Simulation summary

KNaMg2Bi2 in P4mm, Ge substituting for Bi (site 1 of 2), 1 in 8 by AM05 → substitution energy 1.08 eV
Ca3Ir4Sn4 in I-43m, no. 217 by HSEsol → density of states within about 0.4 eV of the Fermi level 0.400 states/eV per atom
In2PAs in P-6m2, (11-20) surface, 9.7 Å film by MS-B86bl → work function 5.00 eV
ordered Cd0.8Hg0.2S0.8Te0.2 in Imm2, no. 44 by DFT-r2SCAN → formation energy -0.63 eV/atom
C6NbTi5 in P-3m1, no. 164, neutral O at an interstitial site (O_i), supercell size: 48 atoms by DFT-PBEsol → density of states within about 0.4 eV of the Fermi level 0.218 states/eV per atom
InAl4N2P3 in R3m, (11-20) surface, 5.5 Å film by DFT-HSE06 → computed smallest direct gap 1.513 eV
IrSbTe (001) in P2_13, no. 198, 12.8 Å thin film by vdW-DF-cx → ionization energy 4.96 eV
ZrNb2N3 in R32, neutral Zr vacancy, 48-atom cell by DFT-r2SCAN → density of states within about 0.4 eV of the Fermi level 0.319 states/eV per atom
ordered Rb0.5K0.5Ba2BiO5 in C2/m, no. 12 by PBEsol+D3(BJ) → mean electron effective mass 0.62 m_e
GePdS2Se in C2/m, no. 12, substitutional Cl on the S site (Cl_S) (2-fold site), substitution level 1/12 by DFT-HSE06 → computed widest gap near the Fermi level 1.938 eV, computed gap between filled and empty levels 0.000 eV
Hf3Si2 in P4/mbm, no. 127, substitutional Ga on the Si site (Ga_Si), substitution level 1/12 by DFT-PBEsol → substitution energy 0.85 eV
dicopper oxide in Pn-3m, no. 224, substitutional Be on the Cu site (Be_Cu), 6.25% Be doping by DFT-PBEsol → computed widest gap near the Fermi level 0.470 eV, computed gap between filled and empty levels 0.000 eV; vs experimental value: undoped Cu2O (cuprite, Pn-3m): band gap 2.2 eV
BaNaO7ScSi2 in P2_1/m, no. 11, neutral O monovacancy (V_O) (site 3 of 5), 24-atom host supercell, chemical potentials taken from the elemental phases by DFT-PBEsol → formation energy 5.81 eV
Bi2CdK4 (11-20) in R-3m, no. 166, 12.2 Å thin film by PET-MAD-S 1.6 (machine-learned potential) → surface energy 0.27 J/m2
enargite-type Cu3S4Sb, substitutional Bi on the Cu site (Bi_Cu) (site 1 of 2), substitution level 1/12 by MACE-MPA-0 (machine-learned potential) → substitution energy 0.67 eV
V4N3, (100) film, about 8 Å thick, with Nb for the outermost V by DFT-PBEsol → work function 3.93 eV
SrScAs in P4/nmm by DFT-PBEsol → volume 28.0 Å³/atom
CdCsCuSe2 in Cmme, no. 67, substitutional Bi on the Se site (Bi_Se), substitution level 1/12 by DFT-r2SCAN → lattice constant a 6.556 Å, lattice constant b 14.92 Å, lattice constant c 6.172 Å, mean distance from the doped site to its nearest neighbour 2.529 Å, change in volume per atom 0.462 %
CaLaCuGa in F-43m, (110) surface, 5.1 Å film by DFT-r2SCAN → computed band gap 0.00 eV
GeS3Sn2, 2D slab by DFT-PBEsol → mean distance to the nearest neighbour 2.482 Å, height between the outermost atoms 2.949 Å, lattice constant a 5.679 Å, lattice constant b 8.877 Å, mean distance from Ge to its 3 nearest neighbours 2.469 Å, mean distance from Sn to its 3 nearest neighbours 2.680 Å
ordered Ge1.5Si2.5C3 in Cm, no. 8, neutral Si-on-Ge antisite (Si_Ge) (next to 2 C), 42-atom host supercell, chemical potentials taken from the elemental phases by DFT-r2SCAN → formation energy -0.54 eV
CGe3Y5 in P6_3/mcm, no. 193, substitutional Sn on the Ge site (Sn_Ge), 16.7% Sn doping by SCAN+rVV10 → density of states within about 0.4 eV of the Fermi level 0.457 states/eV per atom
VMo in P4/nmm, (100) surface, 12.2 Å film by DFT-r2SCAN (remark: doubtful: the cells may differ in a second way, such as a distortion that only some of them made, so their differences needn't come from the stated change) → density of states within about 0.2 eV of the Fermi level 0.894 states/eV per atom
AsKLi2 (11-20) in R-3m, no. 166, 11.0 Å thin film by PET-OMat-S (machine-learned potential) → surface energy 0.59 J/m2